Computed values

Task: estimate the DFT-PBEsol result for the Mg-Zr-Ir-In compound MgZrIrIn (F-43m) ((001) plane strained biaxially by +3%).
Answer: lowest optical phonon at the zone centre (negative if imaginary) 121.5 cm⁻¹

Q: What does DFT-HSE06 give for Ba3SrBi2O (barium strontium bismuth oxide) (Immm)?
A: The volume is 35.8 Å³ per atom.

Q: What does r²SCAN+D3(BJ)-ATM give for Cs2Rb2OIBr (I4mm) (remark: doubtful)?
A: The hole mass (harmonic mean over directions) is 1.458 m_e.

Task: estimate the DFT-PBEsol result for In2BNP2 (Cm) (on the lattice of Ga2BNP2).
Answer: calculated band gap 0.00 eV

Q: What does PET-MAD-S 1.6 (machine-learned potential) give for Ga2Al2PBi3 (P3m1)?
A: The lowest optical phonon at the zone centre (negative if imaginary) is 31.89 cm⁻¹, the mean lattice thermal conductivity at 300 K is 8.723 W/(m K), the lattice thermal conductivity across the c axis at 300 K is 9.774 W/(m K), the lattice thermal conductivity along the c axis at 300 K is 6.622 W/(m K) and the mean lattice thermal conductivity at 300 K with a single isotope of each element is 8.753 W/(m K).

Task: estimate the HSEsol result for infinite-layer SrCuO2.
Answer: calculated band gap 0.00 eV
Measurements on SrCuO2 (phase not stated) find an optical gap of 1.8 eV.

Task: estimate the vdW-DF2 result for the Hf-Ru-Ir-Al compound HfRuIrAl (F-43m) (remark: without LO-TO splitting).
Answer: highest zone-center phonon 242 cm⁻¹

Task: estimate the DFT-HSE06 result for the Co-Ir-Ag compound CoIrAg (I4mm) (in the CoNiAg lattice).
Answer: magnetic moment 1.00 μB per atom

Task: estimate the DFT-HSE06 result for YCuS2 (yttrium copper sulfide) (R-3m).
Answer: calculated band gap 3.02 eV

Task: estimate the r²SCAN+rVV10 result for FeCu4S4 (iron copper sulfide) (I-42m) (P = 4.5 GPa).
Answer: calculated band gap 0.00 eV

Q: What does DFT-r2SCAN give for zinc-blende CdS (F-43m) (-1% uniaxial strain along [001])?
A: The density is 4.719 g/cm³, the mean distance to the nearest neighbour is 2.546 Å, the shortest distance from Cd to its first shell of neighbours is 2.546 Å, the longest distance from Cd to its first shell of neighbours is 2.546 Å and the mean transverse strain is 0.428 %.
In the lab, unstrained CdS (cubic, F-43m) shows a density of 4.82 g/cm³.

Task: estimate the DFT-PBEsol result for Zn2GeSiSb2As2 (C2).
Answer: bulk modulus 61 GPa

Task: estimate the DFT-r2SCAN result for the Sr-Pd-Al compound Sr2PdAl (R3m).
Answer: phonon-limited resistivity at 300 K 27.7 μΩ cm

Q: What does DFT-PBEsol give for TiPtHg (P4/nmm)?
A: The density of states within about 0.2 eV of the Fermi level is 0.927 states/eV per atom.

Q: What does PET-MAD-S 1.6 (machine-learned potential) give for AgCd2AlSe4 (silver cadmium aluminum selenide) (I-42m)?
A: The formation energy is -0.76 eV per atom.

Task: estimate the DFT-PBEsol result for BaHSI (P6_3mc).
Answer: lowest optical phonon at the zone centre (negative if imaginary) 29.62 cm⁻¹, mean electronic relative permittivity 3.639, long-wavelength refractive index (mean over directions) 1.908 and birefringence (extraordinary less ordinary index) -0.048